Calculations on (Ba, Nb) co-doped monoclinic Hf0.5Zr0.5O2 (P21/c) with 6.25% Ba and 12.5% Nb on the cation sites (fully relaxed, single Hf13Zr13Nb4Ba2O64 SQS) with r2SCAN+rVV10 (remark: not checked against measurements; the monoclinic phase is strongly distorted) yield a tr(ε_∞)/3 of 4.83.
Calculations on a C atom (in C8H13Pt; bonded to 3 H and Pt; C-Pt 2.02 Å) of the adsorbed product of the step Pt(MeCp)Me3 → Pt(MeCp)Me2* + Me* on pristine rhodium (111) substrate (adsorbate coverage of 1.01 per nm²) with r2SCAN on r2SCAN+rVV10 geometries (remark: the product may have lower forms) yield a C Bader charge (ground state) of -0.17 e, an atoms-in-molecules (AIM) charge on C with the core vacancy present and its charge counted of -1.04 e and an extra electrons in the adsorbate's Bader volumes with the core hole relative to the ground state (overestimate of charge transfer) of 0.67.
Calculations on MoO2Cl2 adsorption on AlN(0001) with F coverage of three quarters relative to the top Al atoms (molecularly adsorbed at 1.00 per nm²) with r2SCAN+rVV10 (remark: not checked against measurements; the slab has an unscreened polarization field; a bond of the surface opens) yield an E_ads (negative for stable adsorption) of -3.13 eV.
Calculations on the Si-C bond of Si(OH)3-CF3 cleaved by water in aqueous solution (a cluster model of an as-made or plasma-treated low-k film) (3 additional explicit water molecules, pure water, associative pathway, not the lowest one found) with r2SCAN-D4/SMD//B3LYP-D4 (remark: this method missed its lab check) yield a Gibbs energy of activation at 25 °C taken as the largest increase from the reactants or any preceding minimum of 90.2 kJ mol⁻¹.
With LAK ΔSCF on r2SCAN geometries, we obtain for an added Mg atom (bonded to 3 O at 1.84 to 1.99 Å; 3.2 Å into the amorphous SiO2 from the electrode's outer plane) at Mg on Si's site (3.2 Å into the amorphous SiO2 from the electrode's outer plane) in a stack of amorphous SiO2 capacitor with Mo(110) electrodes and 1.8 excess O atoms per nm² (remark: atoms' shifts narrowly missed their lab check; one small model of the interface; the stack has a lower, rebuilt form; includes a wider rearrangement of the stack; the oxide's binding energies are probably too high) a Mg 2p CEBE (zero at E_F, scale calibrated to one measured line) of 50.86 eV.
With transition-state theory on rev-vdW-DF2//r2SCAN+rVV10, we obtain for the etch step (*O)SiF3 + HCl(g) + H2O(g) → *OH + H2O(g) + SiClF3(g) (HCl breaking the last Si-O back bond, with H2O as the proton's relay; once the site has reacted with 1 HF) on α-quartz SiO2(0001) slab at a geminal hydroxyl coverage of 9.7 OH/nm² (1.44 nm² surface cell) (remark: r2SCAN+rVV10 missed its lab check on barriers; a proton is already shared or passed in the adsorbed state; the products lie above the transition state) a log10(k/s⁻¹) for barrier crossing from the adsorbed state at 250 °C of -1.3.
With rev-vdW-DF2, we obtain for the band of the bend of OH bonded to two Al and Ru (mixed with the bend of OH bonded to two Al; the highest in wavenumber of 3 such; one mode per cell) at the reacting site after the step O-H* + Ru(EtCp)2 → O-Ru(EtCp)* + EtCpH on (0001)-oriented α-Al2O3 with a hydroxylated surface (15.3 bridging OH sites/nm²) (cell area 1.4 nm²) (remark: such values missed their lab check in r2SCAN+rVV10; the product may have lower forms) a wave number (harmonic) of 1096 1/cm.
Calculations on an In atom (neighbours O at 2.07, 2.08, 2.10, 2.13 and 2.23 Å; nearest metal Zn at 3.05 Å; 2.74 Å from the defect) at interstitial H (charge +1; as a hydroxyl; nearest metals In at 2.6 Å, Ga at 2.7 Å, In at 2.7 Å, In at 2.9 Å and In at 3.0 Å) in non-crystalline In–Ga–Zn oxide with [In]:[Ga]:[Zn] = 3:1:1 with LAK ΔSCF on r2SCAN geometries (remark: not checked against measurements; a learned potential made the glass; without the cell's charged background, about 0.2 eV higher per unit of positive charge) yield an In 3d core-level shift (CLS) from the mean In binding energy in the pristine film of 0.49 eV.
With DFT-r2SCAN, we obtain for an O atom (bonded to 2 In and 2 Zn at 1.95 to 2.25 Å) in non-crystalline In-Zn oxide of metal composition In:Zn = 1:5 (undefected host, quenched structure no. 6) (remark: such values missed their lab check; a learned potential made the glass; the sign means little, as η is near 1) a ¹⁷O NMR quadrupolar coupling parameter C_Q of -2.18 MHz and an EFG tensor asymmetry of 0.98.
Calculations on the etch step NF3(g) → 2 F (each on 1 Sn) + NF (on 1 O) (NF3 breaking its N-F bond) on rutile-structured SnO2 (110) surface without adsorbates (1.29 nm² surface cell) with transition-state theory on r2SCAN+rVV10 (remark: not checked against measurements; sensitive to the slab's thickness) yield a log10 of the rate of passage through the TS in s⁻¹ per free site from the gas-phase reactant at 1 Torr and 600 °C of 4.0, a log10(k/s⁻¹) for barrier crossing from the adsorbed state at 25 °C of 10.8, a log10(k/s⁻¹) for barrier crossing from the adsorbed state at 250 °C of 11.4 and a log10(k/s⁻¹) for barrier crossing from the adsorbed state at 600 °C of 11.7.
Calculations on the N-S pair (NO–SO) in monoclinic HfO2 (charge 0, spin 1/2, on the O site with 4 Hf at a mean 2.20 Å and the O site with 3 Hf at a mean 2.08 Å, about C1 symmetry, nucleus: O with 4 Hf at 2.14 to 2.30 Å, 5.36 Å from the atom with the most spin) with DD-PBE0 on HSE06 geometries (remark: this charge is never the stable one; the sign means little, as η is near 1) yield an e²qQ/h for ¹⁷O of 0.89 MHz.
With r2SCAN+rVV10, we obtain for Be-doped Pbcn HfO2 (3.12 cat.% Be) with compensating O vacancies on 1.56% of O sites (+2% biaxial strain relative to the polar phase's (111) plane, lowest-energy orientation for this phase, one Hf31BeO63 SQS cell) a mean net Bader charge of Be of 1.76 e, a mean net Bader charge of Hf of 2.73 e and a mean net Bader charge of O of -1.37 e.
Calculations on diffusion of the pair of substitutional Ag and a vacancy on Al sites along the Σ5 (310)[001] symmetric tilt grain boundary in L12 Al3Sc with DFT-r2SCAN (remark: not checked against measurements) yield a barrier height for diffusive migration along [001] of 1.20 eV, a barrier height for diffusive migration along [1-30] of 2.55 eV, a lowest-direction migration energy relative to bulk of 0.09 eV and a migration barrier in the easiest direction minus the bulk's, plus the segregation energy of -1.45 eV.
Calculations on the gas-phase reaction Hf(MeCp)2(CH3)2 + Si(OH)(NH2)3 → Hf(OSi(NH2)3)(MeCp)2(CH3) + CH4 (second reactant: a molecular model of a silanol on nitride; surface modeled: silicon nitride) with ωB97M-V//ωB97X-D3(BJ) yield an Eckart tunnelling correction κ for the highest-energy TS at 100 °C of 1.2, an Eckart tunnelling correction κ for the highest-energy TS at 200 °C of 1.1, an Eckart tunnelling correction κ for the highest-energy TS at 300 °C of 1.1 and an Eckart tunnelling correction κ for the highest-energy TS at 400 °C of 1.1.
With r2SCAN+rVV10 on r2SCAN geometries, we obtain for cleavage fracture on (001) planes in ZrSi2 (Cmcm) (C49-type, c < a < b, cut at a 1.83 Å plane spacing, both faces terminated by Zr and Si together) (remark: not checked against measurements) a relaxed work of separation W_sep in the 1×1 surface cell (both surfaces combined) of 3.48 J m-2, a sum of the unrelaxed surface energies of the two cleavage faces (γ_1 + γ_2) of 3.88 J m-2 and a σ_max of the rigid traction–separation curve (estimated at the r²SCAN peak position) of 31.0 GPa.
Calculations on a Ru interstitial (Ru_{i}) in orthorhombic Sb2Se3 (Pnma) with r2SCAN+rVV10 with HSE06 band edges (remark: a lower state may be missing; less sure for a partly filled d or f shell) yield a (2+/3+) charge transition level above the VBM of 0.36 eV, a (2+/3+) charge transition level below the CBM of 1.05 eV, a (2-/2+) charge transition level above the VBM of 0.98 eV and a (2-/2+) charge transition level below the CBM of 0.43 eV.
With r2SCAN on HSE06 geometries, we obtain for the Si-O pair (Si_{Hf}–O_{i}) in ZrHfO4 (Pc) (polar orthorhombic phase, Hf and Zr in alternate (001) planes, charge -1, spin 1/2, about C1 symmetry, nucleus: Zr with 8 O at 2.10 to 2.39 Å, 2.14 Å from the atom with the most spin) (remark: this charge is never the stable one; the sign means little, as η is near 1) a ⁹¹Zr nuclear quadrupole coupling constant (NQCC) of 36.8 MHz.
Calculations on a surface W atom (bonded to 10 W, and to Cl of the adsorbate; level with the adsorbate-free surface's top heavy atom; one of 4 alike) beside the adsorbed product of the step WCl4* → WCl3* + Cl* (earlier: WCl5 dissociates at its bond to Cl) on pristine tungsten (110) substrate (adsorbate coverage of 0.88 per nm²) with r2SCAN ΔSCF on r2SCAN+rVV10 geometries (remark: its lab check passed, but had no case like this; the product may have lower forms) yield a binding energy of the W 4f7/2 photoemission line (zero at the Fermi level, calibrated using one measured line) of 31.21 eV, a binding energy offset of the tungsten 4f7/2 photoemission peak from the substrate's own peak of -0.18 eV, an initial-state W 4f7/2 chemical shift referenced to the substrate signal of 0.00 eV and a final-state (screening) contribution to the W 4f7/2 binding energy shift from the substrate line of -0.18 eV.
Calculations on the reaction Ru(EtCp)(dmpd)* → Ru(cyclo[C(CH2CH3)CCHCHCH])(dmpd)* + H* on Ru(10-15) precovered with 5.9 CO per nm² (1.69 nm² cell, dmpd: 2,4-dimethylpentadienyl) with harmonic transition-state theory on rev-vdW-DF2 (remark: this method missed its lab check on clean surfaces' barriers; the barrier may be too high, as the path starts above the reactants' lowest state; any barrier to entering the layer is left out; may be too fast, as any rise to the separated fragments isn't counted) yield a log10 of the reactive sticking coefficient at 300 °C, neglecting site blocking by the layer of 0.0.
With r2SCAN+rVV10//rev-vdW-DF2, we obtain for the reaction Cu(hfac)2(g) + 4 O2(g) + 2 NH3(g) → Cu(s) + Hhfac(g) + 5 CO2(g) + N2(g) + 6 HF(g) (Hhfac: hexafluoroacetylacetone (enol), hfac: hexafluoroacetylacetonate) (remark: this method missed its lab check, putting depositions too far uphill) a reaction energy (electronic) of -17.61 eV, a Δ_rG at 200 °C, p_i = 1 bar for every gas of -22.04 eV, a Δ_rG at 300 °C, p_i = 1 bar for every gas of -22.91 eV and a Δ_rG at 400 °C, p_i = 1 bar for every gas of -23.78 eV.
Calculations on a dangling bond on an As atom bonded to two Ga and one Al, close to the interface of As-terminated GaAs(001) with Al2O3 (1.0 Å into the GaAs from interface 2, the lower As-terminated (001) face of GaAs against Al2O3, total charge +1, reaction: among the atoms of As-H, a step that breaks As-H and forms As-H and As-As) with HISS (remark: one path at one site in one model; a more direct path may be much lower; not checked against measurements) yield a forward activation energy of 1.27 eV.
Calculations on F on O's site next to Hf on Ge's site in α-quartz GeO2 (P3121) (charge 0, spin 1/2, about C1 symmetry) with DFT-HSE06 (remark: this charge is never the stable one) yield a N↑ − N↓ summed over all F atoms of 0.11 electrons, a N↑ − N↓ summed over all Ge atoms of 0.48 electrons, a N↑ − N↓ summed over all Hf atoms of 0.05 electrons and a N↑ − N↓ summed over all O atoms of 0.36 electrons.
With r2SCAN+rVV10, we obtain for the reaction N-H* + MgCp2 → N-Mg(C5H5)* + CpH (first ligand exchange) on TiN(111), with a full layer of NH in the places of the next N (0.93 nm² surface cell) a Mg-N bond length of the newly formed bond in the product of 2.07 angstrom.
Calculations on a Rh dopant on a B site (RhB) in ZrB2 (P6/mmm) (rich limits from the elemental reference phases or the onset of spontaneous vacancy formation, neglecting secondary compound phases) with RPBE on r2SCAN geometries (remark: not checked against measurements; may not be converged with the cell's size) yield a defect formation energy of dissolved Rh, Zr-rich chemical potentials, bulk Rh reference of 2.57 eV and a defect formation energy of dissolved Rh, B-rich chemical potentials, bulk Rh reference of 4.07 eV.
With DD-r2SCAN, we obtain for Al on Ge's site next to In on Ge's site in diamond-cubic Ge (Fd-3m) (net spin 0 μB at charge 0 and 1 μB at charge -1) (remark: the pair isn't bound at some charges; such values missed their lab check) a vertical emission energy for radiative capture of an electron by the defect in charge state 0 of 0.54 eV, a vertical photoionisation energy for electron release from charge state -1 of 0.65 eV, a vertical emission energy for recombination of a valence band hole with the defect in charge state -1 of 0.05 eV and a vertical optical ionization energy, hole to the valence band, initial charge state 0 of 0.16 eV.
With HSE06-D3//r2SCAN+rVV10, we obtain for HBr adsorbed on β-Si3N4(0001) bearing 6.0 Si–H bonds and 6.0 NH groups per nm² (molecularly adsorbed at 0.67 per nm²) (remark: not checked against measurements; at best metastable, as a reacted form is lower in r2SCAN+rVV10) an E_ads (negative for stable adsorption) of -0.38 eV.
Calculations on near-interfacial O_i defect in an a-HfO2/a-Al2O3 stack (3.2 Å into amorphous HfO2 from interface 2, bonded to 1 Al + 1 Hf + 1 O at charge +2 and to 1 Al + 2 Hf at charge -2) with HISS (remark: one site in one model; a metastable level in HSE06; its depth differs with its charge; the same calculation in HSE06 missed its lab check) yield an ε(-1/-2) − E_VBM, a-HfO2 of 1.86 eV.
With LAK on r2SCAN geometries, we obtain for an O atom (bonded to 2 In and 1 Ga; 2.55 Å from the defect) at an O vacancy holding one H (charge -1; as H on metal; the missing O was bonded to 3 In; nearest metals In at 1.7 Å, In at 1.7 Å, In at 2.2 Å, Zn at 3.1 Å and Zn at 3.3 Å) in low-density a-InGaZnO4 (ρ = 4.75 g/cm³) (remark: such values missed their lab check; a learned potential made the glass; it may ionize in a larger cell; metals trap two of the electrons, and in HSE06 such forms are almost never as stable as charge +1) a ¹⁷O NMR quadrupolar coupling parameter C_Q of 3.66 MHz.
Calculations on the band of the C-C stretch of CH3 bonded to C (mixed with the N-C stretch of CH2 bonded to C and N; the 3rd highest in wavenumber of 3 such; 2 modes per cell) at the reacting site after the step Hf(NEtMe)4 → Hf(NEtMe)3* + NEtMe* on bare Si(100), with buckled dimers (p(2×2)) (1.2 nm² cell) with DFT-PBEsol (remark: not checked against measurements; the product may have lower forms; rough, from few k-points) yield an IR intensity per cell summed over both in-plane directions of 74 km/mol.
With DFT-r2SCAN, we obtain for anatase TiO2 (I41/amd) with F/(F+O) = 1.56% (9.1×10²⁰ cm⁻³) (without spin-orbit coupling, periodic arrangement of neutral dopant atoms, undoped bulk r2SCAN cell dimensions) (remark: not checked against measurements) an E_F − E_CBM of the pure host at equal electron concentration with a homogeneous compensating background charge of 0.317 eV.
With rev-vdW-DF2, we obtain for surface decomposition of CH2NCH2* to CH2NCH* + H* on the Al termination of Ni2Al3(10-11) a carbon-hydrogen distance in the activated complex (bond being broken) of 1.68 angstrom, a ν‡ (magnitude of the imaginary frequency, fixed slab) of 631 1/cm, a Bader charge on the adsorbate in the transition state (net) of -2.18 e and a ZPE correction to the forward barrier of -0.14 eV.
With HSE06-D3(BJ)//r2SCAN+rVV10, we obtain for the reaction NH3(g) → NH2* + H* (dissociative adsorption; NH2 goes to the In atom and H to the N atom) at two bonded surface atoms (bare In and bare N) on bare GaN(10-10) (1.32 nm² surface cell) (remark: r2SCAN+rVV10 missed its lab check on barriers) an energy barrier measured from the adsorbed state of 0.83 eV, a saddle-point energy relative to the separated reactants of -0.86 eV and a backward reaction barrier of 1.25 eV.